Computed values

Crystal, System, Theory, Remark, Result
"polar orthorhombic (Pca21) HfO2 with Al on 6.25% of the cation sites and compensating vacancies on 1.56% of the O sites, with the dopants filling adjacent cation planes in turn, normal to the polar phase's b axis", "stress-free, Hf30Al2O63 cell, uniform polarization reversal with oxygen crossing the cation planes, through Pbcm", r2SCAN+rVV10, not checked against measurements, "switching barrier E_b 175.1 meV per formula unit; energy offset of the reversed-polarization state from the starting state, without dopant migration 0.0 meV per formula unit; half the switched polarization along c 74.4 μC/cm2"
"yttrium-doped wurtzite AlN, 8.33% of cation sites, column-ordered along the c direction", "stress-free, Al44Y4N48 cell, uniform polarization reversal through the layered hexagonal structure", HSE06 on r2SCAN+rVV10 geometries, not checked against measurements, switching barrier E_b 279.1 meV per formula unit
Ge-doped polar orthorhombic ZrO2 (Pca2₁) with Ge on 6.25% of cation sites, "(001) film at -2% biaxial strain, one quasi-random Zr30Ge2O64 cell, uniform polarization reversal with the polar and spacer layers swapping roles", LDA, not checked against measurements, "switching barrier E_b 17.2 meV per formula unit; energy offset of the reversed-polarization state from the starting state, without dopant migration 0.0 meV per formula unit; half the switched polarization along c 53.6 μC/cm2"
ZrO2 in the polar orthorhombic Pca2_1 phase, "(111) film at +2% biaxial strain, uniform polarization reversal with oxygen crossing the cation planes, through Pbcm", LDA, not checked against measurements, switching barrier E_b 153.9 meV per formula unit; half the switched polarization along c 69.4 μC/cm2
"Lu/Nb co-substituted Pca2₁ ZrO2 (Lu on 3.12% of cation sites, Nb on 3.12% of cation sites)", "stress-free, one quasi-random Zr30LuNbO64 cell, uniform polarization reversal with oxygen crossing the cation planes, through Pbcm", LDA, not checked against measurements, "switching barrier E_b 130.7 meV per formula unit; energy offset of the reversed-polarization state from the starting state, without dopant migration 0.1 meV per formula unit; half the switched polarization along c 66.1 μC/cm2"
HfO2 in the polar orthorhombic Pca2_1 phase, "(101) film at -1% biaxial strain, uniform polarization reversal with oxygen crossing the cation planes, through Pbcm", LDA, not checked against measurements, switching barrier E_b 158.4 meV per formula unit; half the switched polarization along c 66.6 μC/cm2
"Al/Nb co-substituted Pca2₁ ZrO2 (Al on 12.5% of cation sites, Nb on 12.5% of cation sites)", "stress-free, one quasi-random Zr24Al4Nb4O64 cell, uniform polarization reversal with the polar and spacer layers swapping roles", r2SCAN+rVV10, not checked against measurements, "switching barrier E_b 20.4 meV per formula unit; energy offset of the reversed-polarization state from the starting state, without dopant migration 5.3 meV per formula unit; half the switched polarization along c 35.9 μC/cm2"
polar orthorhombic (Pca21) Hf0.5Zr0.5O2 with Sc on 6.25% of the cation sites and compensating vacancies on 1.56% of the O sites, "(001) film at -2% biaxial strain, one quasi-random Hf15Zr15Sc2O63 cell, uniform polarization reversal with the polar and spacer layers swapping roles", r2SCAN, not checked against measurements, "switching barrier E_b 57.1 meV per formula unit; energy offset of the reversed-polarization state from the starting state, without dopant migration 18.1 meV per formula unit; half the switched polarization along c 54.3 μC/cm2"